Calculated properties

SiO2/Si(001) stack (structure 3), Si atom (bonded to 1 H at 1.69 Å and 4 Si at 2.34 to 2.49 Å; bonded to the added H; 7.8 Å into the Si from the interface) at interstitial H (charge -1; 8.9 Å into the Si from the interface) in a stack
functional: r2SCAN ΔSCF on HSE06 geometries
remark: atoms' shifts narrowly missed their lab check; one small model of the interface; the frozen core made Si's shifts 12% too large in test molecules
Si 2p core-level shift (CLS) referenced to the same atom in the defect-free cell: -0.44 eV